First-principles data

SrRuGe3(100) surface (space group I4mm), 6.6 Å thick layer
functional: HSE06
E_vac − EF: 3.93 eV

CoPd (space group R-3m), (10-11) surface, 9.1 Å film
functional: PBEsol
density of states within about 0.2 eV of the Fermi energy: 1.090 states/eV per atom
spin polarisation near the Fermi level: -60.72 %
largest local spin magnetic moment μ_spin: 1.977 Bohr magnetons

strontium hexaboride (space group Pm-3m)
functional: PBEsol
ΔEf: -0.44 eV atom⁻¹
lab value: formation enthalpy = -50.4 kcal/mol, or -0.312 eV/atom (298 K)

La3PdCu3 (space group Imm2), neutral Cu on the La site (Cu_La) (12-fold site), 35-atom host supercell, chemical potentials taken from the elemental phases
functional: PET-OMat-S (machine-learned potential)
defect formation enthalpy ΔHf: 2.78 eV

MgCd4S2Te3(11-20) surface (space group R3m), 6.6 Å thick layer
functional: r²SCAN
specific surface energy: 0.32 J/m²

fergusonite lutetium niobate, Er dopant on a Lu site (Er_Lu), on 1 of 4 sublattice sites
functional: PBEsol
substitutional energy: 0.45 eV

Rb2LiAlH6(110) surface (space group Fm-3m), 11.3 Å thick layer
functional: PBEsol
specific surface energy: 0.40 J/m²

NbVNi6 (space group P-6m2)
functional: SevenNet-l3i5 (machine-learned potential)
bulk modulus B0: 221 GPa

CaCu2Al (space group R-3m), (10-10) surface, 12.1 Å film
functional: r²SCAN
⟨dNN⟩: 2.560 angstrom
extent of the slab's atomic coordinates along the surface normal: 10.92 angstrom
shortest nearest-neighbor distance: 2.359 angstrom

Ba2CaTeO6, film with its surfaces parallel to the (110) planes, ~12 Å thick
functional: SCAN+rVV10
calculated energy gap: 2.95 eV

Cs2GeCl5Br (space group I4mm), Se substituting for Br, 1 in 4
functional: optB88-vdW
total spin moment per cell: 1 Bohr magnetons
largest local spin magnetic moment μ_spin: 0.801 Bohr magnetons

CdS (space group R3m), neutral H interstitial, 24-atom cell, S-rich
functional: LDA
remark: doubtful: it includes the strain energy of another functional's geometry
defect formation enthalpy ΔHf: 1.54 eV

FeAl6 (space group Cmcm), Mn substituting for Fe, 1 in 4
functional: r²SCAN
density of states within about 0.4 eV of the Fermi energy: 0.294 states/eV per atom

MgPt6Al (space group P4/mmm), neutral Pt on the Al site (Pt_Al), 32-site supercell
functional: rev-vdW-DF2
density of states within about 0.4 eV of the Fermi energy: 0.807 states/eV per atom

RbTeF6, (11-20) film, about 8 Å thick (on the ordered crystal's own axes), with Cl for the outermost F
functional: r²SCAN
remark: doubtful: the average over energy may be far from the value at the Fermi level itself, and can even change the other way
density of states within about 0.2 eV of the Fermi energy: 0.681 states/eV per atom

τ-manganese aluminum (space group P4/mmm), Ga dopant on an Al site (Ga_Al), on 1 of 16 sublattice sites
functional: PET-OMat-S (machine-learned potential)
substitutional energy: 0.29 eV

Cu2SnCl6 (space group R3), sheet, 1 layer
functional: LDA
ionization potential: 6.29 eV

ZrTi3N4 (space group I4/mmm), O dopant on a N site (O_N) (next to 4 Ti and 2 Zr), on 1 of 16 sublattice sites
functional: r²SCAN
density of states within about 0.4 eV of the Fermi energy: 0.433 states/eV per atom

PbRu2TiO6 (space group R3)
functional: r²SCAN
density of states within about 0.4 eV of the Fermi energy: 0.408 states/eV per atom
spin polarisation near the Fermi level: -78.35 %
largest local spin magnetic moment μ_spin: 0.802 Bohr magnetons

HfSn2GeO8 (space group Immm)
functional: PBEsol
median of the optical transition energies: 8.350 eV

TiMo2Se2Te4 (space group P3m1), neutral Te vacancy (V_Te) (site 1 of 4), 36-atom host supercell, chemical potentials taken from the elemental phases
functional: LDA
remark: doubtful: it includes the strain energy of another functional's geometry
defect formation enthalpy ΔHf: 3.00 eV

Sc3Zr3MnBiSb (space group P-6)
functional: r²SCAN
magnetic moment per atom: 0.22 μB/atom

Mn4FePtNi4 (space group P4mm)
functional: HSE06
magnetic moment per atom: 2.27 μB/atom

Ti6C5, film with its surfaces parallel to the (110) planes, ~9 Å thick
functional: HSE06
density of states within about 0.2 eV of the Fermi energy: 0.327 states/eV per atom

Au5AgZn4 (space group P4/mmm)
functional: r²SCAN
ΔEf: -0.20 eV atom⁻¹

Zr2Ta3Ir(10-10) surface (space group P63/mmc), 14.3 Å thick layer
functional: HSE06
calculated energy gap: 0.00 eV

Cd7S5Se2 (space group I-4m2), Br dopant on a Se site (Br_Se), on 1 of 4 sublattice sites
functional: HSE06
calculated widest band gap in the vicinity of the Fermi level: 1.368 eV
calculated energy separation between the highest filled and lowest empty states: 0.000 eV

TiNbAl2 (space group P4/mmm), neutral Ti on the Al site (Ti_Al), 32-site supercell
functional: HSEsol
density of states within about 0.4 eV of the Fermi energy: 0.474 states/eV per atom

LaYAuSi3 (space group Fmmm), Cu dopant on an Au site (Cu_Au), on 1 of 4 sublattice sites
functional: r²SCAN
a-axis lattice constant: 8.182 angstrom
unit-cell edge length b: 8.638 angstrom
cell length c: 14.21 angstrom
⟨d⟩ from the doped site to its 3 NNs: 2.288 angstrom
ΔV_atom/V_atom: -1.233 %

Ti2HfMoC4 (space group C2/m)
functional: OFR2
remark: doubtful: it includes the strain energy of another functional's geometry
ΔEf: -0.82 eV atom⁻¹

Zr2Ti2Zn2GaSi (space group C222)
functional: AM05
remark: doubtful: it includes the strain energy of another functional's geometry
formation energy referenced to the I-4m2 phases of ZrTiZnGa and ZrTiZnSi: -3.889 meV per atom

ScRuCoP2 (space group I-4m2), (100) surface, 3.8 Å film
functional: r²SCAN+rVV10
remark: doubtful
density of states within about 0.2 eV of the Fermi energy: 0.412 states/eV per atom